{"formula": "second TS of aqueous Y–O bond scission by the HF/H3O⁺ pair in YCl2(H2O)-OY(OH)2(H2O) (a molecular model of Y2O3)", "case": "3 further explicit waters, etchant at 1 mol/L, its parts already together, a path on which the metal first binds the new group; at this point: Y-O breaks", "xc": "B3LYP-D4/C-PCM", "length of the Y–O bond to the leaving group [angstrom]": 3.232, "imag. freq. (abs. value) [cm-1]": 99}
{"formula": "the fourth transition state in the aqueous cleavage of the Y-O bond of Y(OH)2(H2O)-OSi(OH)3 (a cluster model of a silicate of Y) by HF2⁻", "case": "3 further explicit waters, etchant at 1 mol/L, a path on which the metal first binds the new group; at this point: Y-O breaks", "xc": "B3LYP-D4/C-PCM", "length of the Y–O bond to the leaving group [angstrom]": 3.471, "imag. freq. (abs. value) [cm-1]": 78}
{"formula": "Y2O3 model cluster YCl2(H2O)-OY(OH)2(H2O) at the second transition state of its yttrium–oxygen bond scission by HCl in aqueous medium", "case": "3 further explicit waters, etchant at 1 mol/L, its parts already together, a path on which the metal first binds the new group; at this point: 2 H transfers", "xc": "B3LYP-D4/C-PCM", "length of the Y–O bond to the leaving group [angstrom]": 2.465, "imag. freq. (abs. value) [cm-1]": 910}
{"formula": "gaseous Y(OMe)3", "case": "name: trimethoxoyttrium", "xc": "ωB97X-D3(BJ)", "centre-to-ligand Y–O distance [angstrom]": 2.036, "θ_O-Y-O [degrees]": 120}